Computed values

## K2MnCl4·2H2O (space group I-42m, tetragonal)
HSE06 results
theoretical least direct gap: 5.05 eV

## KAlSe2 (space group C2/c, monoclinic)
HSE06 results
theoretical least direct gap: 3.81 eV
theoretical band gap with spin-orbit coupling: 3.76 eV

## Rb2Pt2RhS4 (space group Fmmm, orthorhombic)
HSE06 results
theoretical least direct gap: 1.15 eV

## KIn5S8 (space group C2/m, monoclinic)
HSE06 results
theoretical least direct gap: 2.40 eV
theoretical band gap with spin-orbit coupling: 2.33 eV

## ordered Rb0.5Na0.5BCl4 (space group R-3m, rhombohedral)
HSE06 results
theoretical least direct gap: 6.98 eV
theoretical band gap with spin-orbit coupling: 6.94 eV

## Cs6ICl5 (space group C2/m)
HSE06 results
theoretical least direct gap: 5.42 eV
theoretical band gap with spin-orbit coupling: 5.16 eV
theoretical least direct gap with spin-orbit coupling: 5.16 eV

## CsLiUP2S8 (space group R-3c)
r²SCAN+rVV10 results
theoretical least direct gap: 0.97 eV
theoretical band gap with spin-orbit coupling: 0.77 eV

## Tl3Nd2AcTe6 (space group C2/m, monoclinic)
HSE06 results
remark: 4f levels left out
theoretical least direct gap: 2.05 eV
theoretical band gap with spin-orbit coupling: 1.08 eV
theoretical least direct gap with spin-orbit coupling: 1.86 eV

## Ba2As6O11 (space group P1)
HSE06 results
theoretical least direct gap: 4.62 eV
theoretical band gap with spin-orbit coupling: 4.49 eV

## AcFeSbO6 (space group P-31c, trigonal)
HSE06 results
theoretical least direct gap: 1.54 eV
theoretical band gap with spin-orbit coupling: 1.45 eV

## C2H4LiNaO5 (space group P-1)
r²SCAN+rVV10 results
theoretical least direct gap: 5.21 eV

## Tl3Ce2NpSe6 (space group C2/m, monoclinic)
HSE06 results
theoretical least direct gap: 2.49 eV